Calculated properties

When amorphous Si71Ge17Al12 oxide is calculated with DFT-r2SCAN (remark: a learned potential made the glass), the DC dielectric constant is 4.47.